Simulation summary

Zr3SnS8, sheet
functional: HSE06
calculated minimum direct band gap: 0.890 eV

half-Heusler YPtBi
functional: vdW-DF2
remark: without LO-TO splitting
highest-frequency Γ mode without LO–TO splitting: 136 cm^-1

Mn3AsO4F3 [R3, #146]
functional: PBE+U
largest on-site spin moment: 4.620 Bohr magnetons

double perovskite Ba2YNbO6, +1.8% shear strain between [110] and [001]
functional: PBEsol
average nearest-neighbor distance: 2.202 Å
shortest center-to-vertex distance in the Ba coordination polyhedron: 2.945 Å
longest Ba–neighbour distance in the first coordination sphere: 3.008 Å

ordered Ge0.125Si0.875 [Pmm2, #25]
functional: PBEsol
lattice parameter a: 3.865 Å
lattice parameter b: 7.729 Å
lattice parameter c: 5.448 Å
density: 2.747 g cm⁻³
average nearest-neighbor distance: 2.356 Å
shortest center-to-vertex distance in the Si coordination polyhedron: 2.349 Å

K2HF [P4/mmm]
functional: PBEsol
calculated bandgap energy: 3.90 eV

monoclinic ZrO2 [P21/c], -0.8% biaxial strain in the (010) plane
functional: PBEsol
E(ε) − E(0): 1.145 meV/atom
average of the two in-plane principal stresses (tension taken as positive): -1.818 GPa

PdNi3GeSi [P3m1, #156]
functional: PBEsol
volume: 11.8 Å³ per atom

ordered K0.5Rb0.5AlGeO4 [P3, #143], +2% biaxial strain in the (0001) plane
functional: r2SCAN
volume: 16.3 Å³ per atom

Fe5Mn3 [Cmmm]
functional: PBE
remark: doubtful
density of states within about 0.2 eV of the Fermi energy: 1.087 states/eV per atom
spin polarisation in the vicinity of the Fermi level: 25.27 %
largest on-site spin moment: 2.214 Bohr magnetons

TiVI6 [P-31m, #162], +1% uniaxial strain along [0001], other dimensions held
functional: LDA
net magnetization: 0.31 μB/atom

ordered Ga0.5Al0.5N [P4/mmm, #123]
functional: PBEsol
density: 5.834 g cm⁻³
average nearest-neighbor distance: 2.070 Å

Mo4S3Se4Te [Cm], -0.8% uniaxial strain along [010]
functional: PBE+D3(BJ)
volume: 19.3 Å³ per atom

ordered PbZr0.5Ti0.5O3 [Amm2, #38], -1% uniaxial strain along [100]
functional: SevenNet-l3i5 (machine-learned potential)
volume: 14.6 Å³ per atom

cubic LaAlO3 [Pm-3m], -4.5% uniaxial strain along [111]
functional: PBEsol
remark: without LO-TO splitting
highest-frequency Γ mode without LO–TO splitting: 729 cm^-1

Sr2MnFeO6 [P4/mmm, #123], -1.6% biaxial strain in the (100) plane
functional: MACE-MPA-0 (machine-learned potential)
volume: 11.7 Å³ per atom